According to DFT-r2SCAN, CsRbAuP in No. 40 has a formation energy from the elements of -0.57 eV/atom.

At the DFT-HSE06 level, ordered FrZn0.5Cd0.5Sb0.25As0.75 in No. 44 shows a formation energy from the elements of -0.39 eV/atom.

At the DFT-r2SCAN level, Sc2RuSn in P4/mmm shows a formation energy from the elements of -0.67 eV/atom.

According to SG4, a 2D slab of SnBiSbTe4 in No. 10 (layer number N = 1) (remark: doubtful: it includes the strain energy of another functional's geometry) has a formation energy from the elements of -0.19 eV/atom.

At the DFT-HSE06 level, W4Cr5 in No. 139 (remark: doubtful: it includes the strain energy of another functional's geometry) shows a formation energy from the elements of 0.67 eV/atom.

At the r2SCAN+SOC level, YRh2As2 in P4/nmm (remark: doubtful: it includes the strain energy of another functional's geometry) shows a formation energy from the elements of -0.97 eV/atom.

According to DFT-r2SCAN, CaPd2Sb in Pnma has a formation energy from the elements of -0.84 eV/atom.

According to DFT-r2SCAN, Zr3Rh2NiGa3 in No. 189 has a formation energy from the elements of -0.84 eV/atom.

At the DFT-PBEsol level, Sc5HfN6 in No. 12 shows a formation energy from the elements of -2.11 eV/atom.

At the SevenNet-0 (machine-learned potential) level, ordered Al1.5Ga0.5S3 in No. 8 shows a formation energy from the elements of -0.95 eV/atom.

According to PET-MAD-S 1.6 (machine-learned potential), Cu2Au2InSb in No. 44 has a formation energy from the elements of 0.05 eV/atom.

At the vdW-DF3-opt1 level, BaMg6Ag2Au2 in Amm2 (remark: doubtful: it includes the strain energy of another functional's geometry) shows a formation energy from the elements of -0.41 eV/atom.

At the PET-OMat-S (machine-learned potential) level, Ta4Co3IrGe4 in No. 6 shows a formation energy from the elements of -0.42 eV/atom.

According to DFT-HSE06, Rh8In in No. 139 (remark: doubtful: it includes the strain energy of another functional's geometry) has a formation energy from the elements of -0.07 eV/atom.

According to DFT-HSE06, Nb4Co3Rh in No. 42 (remark: doubtful: it includes the strain energy of another functional's geometry) has a formation energy from the elements of 0.10 eV/atom.

According to DFT-PBEsol, L12-ordered Au3Cu has a formation energy from the elements of -0.03 eV/atom. Measurements on Au3Cu (phase not stated) find a formation enthalpy of -16.1 kJ/mol (298 K).

According to DFT-r2SCAN, NbMoCo4 in P-3m1 (remark: doubtful: it includes the strain energy of another functional's geometry) has a formation energy from the elements of 0.02 eV/atom.

At the DFT-r2SCAN level, NiAuIn4 in No. 123 shows a formation energy from the elements of -0.25 eV/atom.

At the SOGGA11 level, Hf2TiCu4Si4 in No. 71 (remark: doubtful: it includes the strain energy of another functional's geometry) shows a formation energy from the elements of -0.37 eV/atom.

At the DFT-HSE06 level, KMgZn3Bi3 in No. 160 (remark: doubtful: it includes the strain energy of another functional's geometry) shows a formation energy from the elements of -0.18 eV/atom.

At the r2SCAN+rVV10 level, a 2D slab of CoRe2O8 in No. 164 (layer number N = 1) shows a formation energy from the elements of -1.50 eV/atom.

According to vdW-DF3-opt2, AgCu3 in No. 129 (remark: doubtful: it includes the strain energy of another functional's geometry) has a formation energy from the elements of 0.05 eV/atom.

At the rev-vdW-DF2 level, ScZrRh2 in No. 225 (remark: doubtful: it includes the strain energy of another functional's geometry) shows a formation energy from the elements of -0.90 eV/atom.

According to BLYP, Fe5Al4Si in No. 123 (remark: doubtful: it includes the strain energy of another functional's geometry) has a formation energy from the elements of -0.20 eV/atom.